First-principles data

With r²SCAN+rVV10, we obtain for bis(ethylcyclopentadienyl)ruthenium adsorbed on clean TiN(100) surface (in-plane cell area 1.16 nm²) (remark: its electronic state is in doubt) a shortest carbon–titanium distance, from the molecule to the surface of 2.78 Å and a net QTAIM (Bader) charge of the adsorbed species of -0.08 e.